Computed values

Q: What does r2SCAN+rVV10 give for initially clean Au(100) after adsorption of 23.8 H atoms per nm² (1.34 nm² cell) (remark: a rebuilt layer, which a real surface needn't reach; from a provisional projection)?
A: The initial (pre-modification) average ICOHP of the surviving Au–Au back bonds of a lifted surface Au that gains 4 H from the added atoms is -0.83 eV and the ICOHP averaged over the remaining back bonds to Au after the modification step, for a lifted surface Au bonded to 4 of the added H atoms is -0.38 eV.